Simulation summary

Formula	Symmetry	Functional	E_f [eV/atom]
CoMnSe3	Pca21	r2SCAN+rVV10	-0.47